Computed values

When a sheet of 3R-MoSe2 (R3m) (2 layers) is calculated with LDA, the average electron effective mass is 0.67 m_e.
When Cs2AgInClF5 (I4mm) is calculated with r²SCAN, the harmonic mean of the directional hole effective masses is 1.482 m_e and the energy relative to the composition-weighted average of Cs2AgInCl6 and Cs2AgInF6 in their Fm-3m forms is 34.92 meV atom⁻¹.
When monoclinic MoSSe (Pm, #6) is calculated with GFN1-xTB (tight binding) (remark: doubtful: it relaxed to a cell whose proportions differ from the given one's by over 8%), the mean atomic volume is 19 Å^3/atom.
We ran PBE on a neutral missing aluminum atom (VAl) (next to 10 Al and 1 Ru) in orthorhombic Al12CoRu (Amm2, #38) (cell size N_atoms = 28) and found that its mean radial displacement of the defect's first coordination shell (positive outward) is -0.104 Å and its displacement d_max of the most displaced host atom is 0.261 Å.
When trigonal Mg2SSe (P3m1, #156) is calculated with PBE, the calculated maximum bandgap in the neighbourhood of the Fermi energy is 2.757 eV and the calculated energy gap between occupied and unoccupied states is 2.757 eV.
We ran HSEsol on LiNbO3-type FeInO3 (remark: not the ground state) and found that its maximum atom-resolved spin moment is 4.229 μB.
We ran PBE+D3(BJ) on Be3CS (P3m1) (under -1.2% of biaxial strain in the (0001) plane (on the ordered crystal's own axes)) and found that its a-axis length is 3.085 Å and its unit-cell parameter c is 5.964 Å.
When a sheet of orthorhombic GeS (Pnma) (1 layer) is calculated with rev-vdW-DF2, the cleavage energy is 0.5 J m-2.
When the (110) face of cubic Ta (Im-3m, #229) (13.9 Å slab) is calculated with r²SCAN (remark: doubtful: it includes the strain energy of another functional's geometry), the surface energy γ is 2.5 J m-2. Experiment gives Ta (bcc, Im-3m) a mean surface energy of 2.9 J/m² (value for 0 K).
When tin-site gallium (GaSn) in trigonal PtS2Se2Sn (P3m1, #156) (on 1 of 4 sublattice sites) is calculated with r²SCAN+D3(BJ) (remark: doubtful), the total spin magnetic moment of the cell is 0.218 μB and the maximum atom-resolved spin moment is 0.018 μB.
We ran r²SCAN on the (11-20) surface of Al4PBi2Sb (P3m1) (6.5 Å film) (remark: doubtful: it includes the strain energy of another functional's geometry) and found that its surface energy γ is 0.5 J m-2.
We ran PBE on Ti2Ni2SnSi (Pmn21) and found that its mean atomic volume is 15 Å^3/atom.